First-principles data

SevenNet-l3i5 (machine-learned potential) predicts that Mo5W4Al in No. 123 has a ΔH_f of -0.1 eV atom⁻¹.
MN12-SX predicts that Sr2HfMoO6 in Fm-3m (on the lattice of Ba2HfMoO6) has a computed bandgap energy of 0.0 eV.
PET-OMat-S (machine-learned potential) gives SrPdGa in No. 189 an average volume per atom of 23 Å³/atom.
r2SCAN predicts that Pt3CuNiAl3 in I4mm (-1% biaxial strain in the (100) plane) has a DOS within ~0.4 eV of E_F of 0.416 states/eV per atom, a strain energy E_s of 2.203 meV atom⁻¹ and a mean biaxial stress (tension positive) of -2.548 GPa.
TPSSh gives SrBi2TiO6 in No. 146 (at 12 GPa) a computed bandgap energy of 3.6 eV.
PET-OMat-S (machine-learned potential) gives Ni2CuSb in No. 123 a stiffness matrix element C44 of 59.75 GPa, a Poisson's ratio (Hill) of 0.356, a longitudinal wave velocity of the polycrystalline aggregate of 4.711 km s⁻¹, a transverse acoustic velocity v_T in polycrystalline form of 2.227 km s⁻¹ and a Debye temperature derived from elastic moduli of 314.0 K.
PBEsol+SOC gives MnCoAl2 in No. 123 (in the MnCoZn2 lattice) a computed bandgap energy of 0.0 eV.
rMGGAC gives SrNa2S2 in I4/mmm (remark: doubtful) an average electron effective mass of 0.61 m₀.